An In atom (bonded to 6 O; 3.91 Å from the defect) at an O vacancy (charge 0; the missing O was bonded to 3 In; nearest metals In at 1.8 Å, In at 1.9 Å, In at 2.4 Å, Zn at 3.0 Å and In at 3.8 Å) in In-Zn-O in the amorphous phase (In:Zn at. ratio 5:1) was studied in LAK on r2SCAN geometries (remark: such values missed their lab check, which had only other elements; a learned potential made the glass), where its indium-115 quadrupolar coupling C_Q equals 321 MHz.